Calculated properties

At the GGA-PBEsol level, the neutral V_Au defect (6-fold site) in Ag1 Au5 Ga2 (#140) (32-atom cell) shows an electronic density of states near the Fermi level (within about 0.4 eV) of 0.268 states/eV per atom.
At the GGA-PBEsol level, HfZrIrGa3 (R3m) shows an electronic density of states near the Fermi level (within about 0.4 eV) of 0.638 states/eV per atom and an energy of mixing ΔE_mix (reference states: Hf2IrGa3 and Zr2IrGa3, both in space group R-3m) of 0.643 meV/atom.
At the HSE level, the neutral V_Ti defect in Ta3 Ti1 (#123) (32-atom cell) shows an electronic density of states near the Fermi level (within about 0.4 eV) of 1.061 states/eV per atom.
According to r²SCAN, the neutral V_Cu defect in Cu2 La1 O4 (#88) (28-atom cell) has an electronic density of states near the Fermi level (within about 0.4 eV) of 0.182 states/eV per atom, a spin polarisation in the vicinity of the Fermi level of 27.25 %, a total spin magnetic moment of the cell of 0.999 μB and a largest local magnetic moment (spin contribution) of 0.489 μB.
At the HSE03 level, a neutral Mg vacancy in MgSc2Au4Al (R-3m) (32-atom cell) shows an electronic density of states near the Fermi level (within about 0.4 eV) of 0.389 states/eV per atom.
According to r²SCAN, Ta substituting for Ti (site 1 of 3) in Ti10Ga6C (P-31m) (5% Ta) has an electronic density of states near the Fermi level (within about 0.4 eV) of 0.809 states/eV per atom.
According to HSEsol, the neutral V_Ag defect (14-fold site) in Ag3 Sc4 Zr1 (#123) (32-atom cell) has an electronic density of states near the Fermi level (within about 0.4 eV) of 0.782 states/eV per atom.
At the LDA level, the Ta_Sc defect in Heusler ScPd2Sn (#225) (1 in 8) shows an electronic density of states near the Fermi level (within about 0.4 eV) of 0.465 states/eV per atom.
At the HSE level, the La_Y defect (next to 3 N) in C1 N3 Y8 (#166) (1 in 32) shows an electronic density of states near the Fermi level (within about 0.4 eV) of 0.516 states/eV per atom.
At the GGA-PBEsol level, La3 Sc1 Te6 Y2 (#12) shows an electronic density of states near the Fermi level (within about 0.4 eV) of 0.659 states/eV per atom.
According to SOGGA, the As_Ge defect (site 1 of 3) in Ge4 La2 Ni3 Pt1 (#21) (1 in 12) has an electronic density of states near the Fermi level (within about 0.4 eV) of 0.622 states/eV per atom.
At the rev-vdW-DF2 level, MgPt9Al2 (P4/mmm) shows an electronic density of states near the Fermi level (within about 0.4 eV) of 0.652 states/eV per atom.